DFT results

Formula & Symmetry & Case & Functional & Remark & Defect formation energy [eV] \\
\hline
orthorhombic K$_{2}$CdSn & Cmcm & neutral interstitial Cu atom, 32-atom supercell, elemental reference states & vdW-DF2 & doubtful: it includes the strain energy of another functional's geometry & 0.7 \\
tetragonal Cu$_{3}$AlS$_{4}$ & I$\bar{4}$2m & neutral Cu monovacancy (site 2 of 2), 40-atom supercell, elemental reference states & optB88-vdW & doubtful: it includes the strain energy of another functional's geometry & 1.5 \\
tetragonal MgAg$_{12}$Sn$_{3}$ & P4/mmm & neutral Ag monovacancy (site 1 of 5), 32-atom supercell, elemental reference states & PET-OMat-S (machine-learned potential) & - & 0.9 \\
rhombohedral ZrTi$_{3}$NbN$_{5}$ & R3m & neutral Nb monovacancy, 40-atom supercell, elemental reference states & PET-OMAD-S (machine-learned potential) & - & 1.4 \\
orthorhombic LaAsS & Pnma & neutral As-on-S antisite defect, 48-atom supercell, elemental reference states & MS1 & doubtful: it includes the strain energy of another functional's geometry & 3.0 \\
orthorhombic Hf$_{2}$N & Pnnm & neutral N monovacancy, supercell of 24 atoms, under nitrogen-rich conditions & DFT-r2SCAN & doubtful & 4.0 \\
tetragonal Ca$_{6}$AuAg & I4/mmm & neutral interstitial Ar atom, 32-atom supercell, elemental reference states & DFT (LDA) & doubtful: it includes the strain energy of another functional's geometry & 1.8 \\
rhombohedral Hf$_{4}$VC$_{5}$ & R$\bar{3}$m & neutral Hf monovacancy (site 2 of 2), 30-atom supercell, elemental reference states & DFT-r2SCAN & - & 8.4 \\
orthorhombic CrZr$_{2}$TaC$_{4}$ & Cmmm & neutral Cr monovacancy, 32-atom supercell, elemental reference states & DFT-PBEsol & - & 4.3 \\
tetragonal Mg$_{4}$ScZn$_{5}$ & P4/mmm & neutral Zn monovacancy (site 2 of 3), 40-atom supercell, elemental reference states & DFT-HSE06 & doubtful: it includes the strain energy of another functional's geometry & 1.0 \\
Ba2Pd4AuGe3 & P-4m2 & neutral Ge vacancy (4-fold site), 30-atom cell, from the pure elements & r²SCAN+SOC & doubtful: it includes the strain energy of another functional's geometry & 0.4 \\
hexagonal CaPd$_{4}$Al$_{6}$ & P$\bar{6}$m2 & neutral Al monovacancy (11-fold site), 33-atom supercell, elemental reference states & BEEF-vdW & doubtful: it includes the strain energy of another functional's geometry & 1.6 \\
tetragonal Zr$_{3}$Pt$_{4}$Sb$_{4}$ & I$\bar{4}$2m & neutral Sb-on-Zr antisite defect (site 1 of 2), 33-atom supercell, elemental reference states & DFT-r2SCAN & - & 3.4 \\
monoclinic Na$_{2}$HOBr & P2$_{1}$/m & neutral interstitial Li atom, 30-atom supercell, elemental reference states & DFT (LDA) & doubtful: it includes the strain energy of another functional's geometry & 0.7 \\
trigonal Ta$_{5}$VC$_{3}$ & P3m1 & neutral vanadium monovacancy, 36-atom supercell, elemental reference states & r²SCAN+SOC & doubtful: it includes the strain energy of another functional's geometry & 4.7 \\
orthorhombic La$_{2}$ZrO$_{5}$ & Cmcm & neutral interstitial Li atom, 32-atom supercell, elemental reference states & SevenNet-0+D3(BJ) (machine-learned potential) & - & -0.9 \\